Computed values

According to PBEsol on rescaled r2SCAN geometries, nitrogen trapped by the molybdenum vacancy in MoP (P-6m2) (N with 3 P and 1 Mo neighbors, including Mo vacancy formation, chemical potentials from gaseous N2 for N and the pure element for Mo) (remark: not checked against measurements) has a solution energy (without zero-point energy) of 3.64 eV and a solution energy (with zero-point energy from r2SCAN) of 3.66 eV.

At the DFT (r2SCAN) level, a Mo atom occupying a Zr lattice site (MoZr) in ZrC (Fm-3m) (chemical-potential range limited by precipitation of the pure elements or by vacancies forming spontaneously, without other compounds as competing phases) (remark: not checked against measurements) shows a solution energy (Zr-rich, Mo from bulk Mo) of 1.17 eV and a solution energy (C-rich, Mo from bulk Mo) of 0.03 eV.

At the optB86b-vdW on r2SCAN geometries level, a Mn atom occupying a N lattice site (MnN) in Nb2N (P-31m) (lowest-energy inequivalent site) (remark: not checked against measurements) shows a solution energy (against bulk Mn and N2) of 6.38 eV.

At the DFT (r2SCAN) level, an extra Rh atom in amorphous LaAlO3 (charge 0, mean over cells' lowest sites) (remark: not checked against measurements; a learned potential made the glass) shows a solution energy (against bulk Rh) of 2.59 eV and a solution energy (against a free Rh atom) of -2.82 eV.

According to DFT (r2SCAN), a Co atom occupying a Si lattice site (CoSi) in TiSi (Pnma) (remark: not checked against measurements) has a solution energy (against bulk Co and bulk Si) of 1.32 eV.

According to DFT (r2SCAN), Y on Ta's site in TaN (P-62m) (the lowest of the inequivalent sites) (remark: not checked against measurements; may not be converged with the cell's size) has a solution energy (against bulk Y and bulk Ta) of -0.57 eV.

According to r2SCAN+rVV10 on rescaled r2SCAN geometries, chlorine trapped by the iridium vacancy in IrSi (Pnma) (Cl coordinated by 4 Si and 1 Ir, vacancy formation energy included, Cl from HCl releasing H2, removed Ir referenced to elemental Ir) (remark: not checked against measurements) has a solution energy (without zero-point energy) of 4.14 eV and a solution energy (with zero-point energy from r2SCAN) of 4.15 eV.

At the DFT (r2SCAN) level, Rh on Ti's site in TiSi2 (Cmcm) (remark: not checked against measurements) shows a solution energy (against bulk Rh and bulk Ti) of 1.90 eV.